DFT results

1. ordered Mg₀.₅Zn₀.₅InF₃ [#225]: r²SCAN softest optical mode frequency at q = 0 (negative if unstable) 34.52 cm-1, mean clamped-ion dielectric constant 3.656, long-wavelength refractive index n∞ averaged over polarisation directions 1.912, Δn (ne − no) 0.000
2. KBC [#194]: GGA-PBEsol softest optical mode frequency at q = 0 (negative if unstable) 104.8 cm-1
3. CdTi₂ [#139]: BEEF-vdW softest optical mode frequency at q = 0 (negative if unstable) 101.3 cm-1
4. ordered GaTe₀.₅S₀.₅ [#160]: HSE06+D3(BJ) softest optical mode frequency at q = 0 (negative if unstable) 60.76 cm-1
5. Cd3ZnSTe3 [R3m], +1.5% biaxial strain in the (11-20) plane: Stillinger-Weber (force field) softest optical mode frequency at q = 0 (negative if unstable) 38.25 cm-1
6. Cu₂Ni [#139], -2.4% uniaxial strain along [110], other dimensions held: PET-OMAD-S (machine-learned potential) softest optical mode frequency at q = 0 (negative if unstable) 156.6 cm-1
7. In₂NP [#25]: GGA-PBEsol softest optical mode frequency at q = 0 (negative if unstable) 48.91 cm-1
8. CaCd3ZnTe5 [R3m]: PET-OMat-S (machine-learned potential) softest optical mode frequency at q = 0 (negative if unstable) 10.96 cm-1
9. Sc₆Mg₂N [#225]: LDA softest optical mode frequency at q = 0 (negative if unstable) 53.67 cm-1
10. SrCaAl2Si2O8F2 [C2]: GGA-PBEsol softest optical mode frequency at q = 0 (negative if unstable) 66.83 cm-1, mean clamped-ion dielectric constant 2.975, long-wavelength refractive index n∞ averaged over polarisation directions 1.725
11. D1a Ni₄Mo, +3% biaxial strain in the (001) plane: GGA-PBEsol softest optical mode frequency at q = 0 (negative if unstable) 195.5 cm-1
12. ordered ZnS₀.₂Te₀.₈ [#160], +2.25% shear strain between [11-20] and [0001]: GGA-PBEsol softest optical mode frequency at q = 0 (negative if unstable) 29.98 cm-1
13. wurtz-kesterite ZnAg₂SiS₄: GGA-PBEsol softest optical mode frequency at q = 0 (negative if unstable) 36.45 cm-1
14. Be₃N₂ [#194]: GGA-PBEsol softest optical mode frequency at q = 0 (negative if unstable) 240.6 cm-1
15. HgF [I4/mmm], at 8 GPa: LDA+SOC softest optical mode frequency at q = 0 (negative if unstable) 44.43 cm-1
16. AlRbSi [#187]: r²SCAN softest optical mode frequency at q = 0 (negative if unstable) 82.15 cm-1